Computed values

Al2 P1 Sb1 [P-4m2], shear strain of +3.6% between the [110] and [001] directions by r2SCAN+D3(BJ) -> energy relative to the unstrained cell 5.045 meV/atom, shear stress 1.852 GPa
N8 Si1 Ti5 [F-43m], +2% (001) biaxial strain, out-of-plane dimension fixed by GFN1-xTB (tight binding) -> energy relative to the unstrained cell 9.782 meV/atom, mean in-plane stress, positive in tension 8.094 GPa
cubic SrTiO3, +1.6% equibiaxial strain in (001) by PET-OMAD-S (machine-learned potential) -> energy relative to the unstrained cell 6.589 meV/atom, mean in-plane stress, positive in tension 5.443 GPa
Ba3 O9 Sn2 Zr1 [P4/mmm], under uniaxial strain of -0.5% in the [001] direction by rigid-ion Morse (force field) -> energy relative to the unstrained cell 0.293 meV/atom, uniaxial stress, positive in tension -1.314 GPa
Al1 Ga1 P2 [P-4m2], +1.2% equibiaxial strain in (110) by PW91 -> energy relative to the unstrained cell 2.382 meV/atom, mean in-plane stress, positive in tension 1.517 GPa
α-BiNbO4, shear strain of +4.5% between the [100] and [010] directions by PET-OMat-S (machine-learned potential) -> energy relative to the unstrained cell 2.426 meV/atom, shear stress 1.220 GPa
Ag7 In1 O4 [C2/m], +2.25% equibiaxial strain in (001) by GGA-PBEsol -> energy relative to the unstrained cell 0.878 meV/atom, mean in-plane stress, positive in tension 0.357 GPa
Mg1 S1 Se1 Zn1 [P3m1], under uniaxial strain of -0.8% in the [0001] direction by GGA-PBEsol -> energy relative to the unstrained cell 0.402 meV/atom, uniaxial stress, positive in tension -0.654 GPa
Fe2 Ni3 Pt3 [P4mm], under uniaxial strain of +1% in the [001] direction by MACE-MPA-0 (machine-learned potential) -> energy relative to the unstrained cell 0.724 meV/atom, uniaxial stress, positive in tension 1.755 GPa
Hg1 Li1 P1 [F-43m], +2% equibiaxial strain in (111) by PBE+D3(BJ) -> energy relative to the unstrained cell 5.474 meV/atom, mean in-plane stress, positive in tension 2.275 GPa
Al3 As1 Sb2 [P3m1], under uniaxial strain of +1.5% in the [11-20] direction by GGA-PBE -> energy relative to the unstrained cell 1.547 meV/atom, uniaxial stress, positive in tension 1.187 GPa
Ge1 Pd2 Si1 [P21], under uniaxial strain of -1% in the [010] direction by PET-MAD-S 1.6 (machine-learned potential) -> energy relative to the unstrained cell 0.601 meV/atom, uniaxial stress, positive in tension -1.110 GPa
SnTe2 [Fd-3m], -3% biaxial strain in the (001) plane by AM05 (remark: doubtful: it includes the strain energy of another functional's geometry) -> energy relative to the unstrained cell 11.88 meV/atom
cubic CsPbF3 [Pm-3m], +1.5% biaxial strain in the (001) plane, other dimensions held by MACE-MPA-0 (machine-learned potential) -> energy relative to the unstrained cell 3.073 meV/atom, mean in-plane stress, positive in tension 1.336 GPa
Hf1 Si8 Ti2 Zr1 [Cm], -0.5% equibiaxial strain in (001) by PET-OMAD-S (machine-learned potential) -> energy relative to the unstrained cell 0.717 meV/atom, mean in-plane stress, positive in tension -1.502 GPa
MgZn3O4 [R3m], +2% uniaxial strain along [1-100] by rigid-ion Morse (force field) -> energy relative to the unstrained cell 1.474 meV/atom, uniaxial stress, positive in tension 2.089 GPa